Calculated properties

PET-OMat-S (machine-learned potential) run on Hf4MnPd3 (P4/mmm) finished: energy of formation = -0.55 eV per atom
r2SCAN+D3(BJ) run on In₆Se₅S (#156) finished: energy of formation = -0.67 eV per atom
r²SCAN run on PdPtCoFe (#47) (remark: doubtful: it includes the strain energy of another functional's geometry) finished: energy of formation = -0.19 eV per atom
r²SCAN run on Cd₄SeSPo₂ (#39) finished: energy of formation = -0.55 eV per atom
rev-vdW-DF2 run on AlTi₂Ru₆Nb₃ (#71) (remark: doubtful: it includes the strain energy of another functional's geometry) finished: energy of formation = -0.51 eV per atom
MS1 run on In₂Zn₂MgSr (#164) finished: energy of formation = -0.28 eV per atom
SevenNet-0 (machine-learned potential) run on Fe₃Sn (#221) finished: energy of formation = -0.01 eV per atom
N12 run on HfBr2Cl (Amm2) (remark: doubtful: it includes the strain energy of another functional's geometry) finished: energy of formation = -1.39 eV per atom
PBEsol+SOC run on MgPo (F-43m) finished: energy of formation = -0.44 eV per atom
GGA-PBEsol run on Li2YScTe4 (P-1) finished: energy of formation = -1.20 eV per atom
SevenNet-l3i5 (machine-learned potential) run on Ga₂NiZr₆ (#189) finished: energy of formation = -0.42 eV per atom
mBEEF run on Bi₂Ba₃Se₇ (#139) (remark: doubtful: it includes the strain energy of another functional's geometry) finished: energy of formation = -1.11 eV per atom
TM run on HfSnTe4 (C2/m) (remark: doubtful: it includes the strain energy of another functional's geometry) finished: energy of formation = -0.48 eV per atom
BLYP run on SnSr₂BaO (#123) finished: energy of formation = -1.64 eV per atom
r²SCAN run on CoRb₃H₆ (#225) finished: energy of formation = -0.27 eV per atom
HSE run on CaAu2 (P6/mmm) (remark: doubtful: it includes the strain energy of another functional's geometry) finished: energy of formation = -0.66 eV per atom
SCAN+rVV10 run on Zn₄BeMgSe₆ (#156) (remark: doubtful: it includes the strain energy of another functional's geometry) finished: energy of formation = -0.87 eV per atom
GGA-PBEsol run on CuRuCaSi₂ (#22), atomic ordering with F222 symmetry finished: energy of formation = -0.57 eV per atom
PET-OMat-S (machine-learned potential) run on Ti₂TaS₂Se₄ (#8) (remark: doubtful: it includes the strain energy of another functional's geometry) finished: energy of formation = -1.08 eV per atom
SCAN run on ZnCs₂Si (#63) (remark: doubtful: it includes the strain energy of another functional's geometry) finished: energy of formation = -0.07 eV per atom
LAK run on InRuNi2C (P4/mmm) (remark: doubtful: it includes the strain energy of another functional's geometry) finished: energy of formation = 0.01 eV per atom
r²SCAN run on Hf2SnSiO8 (P2/m) finished: energy of formation = -3.04 eV per atom
r²SCAN run on CoIr₂Mo (#63) (remark: doubtful: it includes the strain energy of another functional's geometry) finished: energy of formation = -0.20 eV per atom
RPA@r2SCAN run on D1a Ni₄W (remark: doubtful: it includes the strain energy of another functional's geometry) finished: energy of formation = -0.03 eV per atom
GAM run on TlAg₂RbSe₂ (#164) finished: energy of formation = -0.40 eV per atom
SCAN run on AlInPSb (#17) (remark: doubtful: it includes the strain energy of another functional's geometry) finished: energy of formation = -0.29 eV per atom
PET-MAD-S 1.6 (machine-learned potential) run on V3MoC4 (I4/mmm) finished: energy of formation = -0.41 eV per atom
HSE run on Ga₂Se₃ (#148) (remark: doubtful: it includes the strain energy of another functional's geometry) finished: energy of formation = -0.47 eV per atom [lab value: Ga2Se3 (phase not stated): formation enthalpy -406 kJ/mol (298 K, emf cell)]
rev-vdW-DF2 run on CdGe₂Br₆ (#12) finished: energy of formation = -0.90 eV per atom
PET-OMAD-S (machine-learned potential) run on Sn₄AlCu₃La₂ (#115) finished: energy of formation = -0.46 eV per atom
HSE run on ZrLiCsF₆ (#163) finished: energy of formation = -3.58 eV per atom
MS0 run on HgCs₂F₆ (#225) finished: energy of formation = -1.78 eV per atom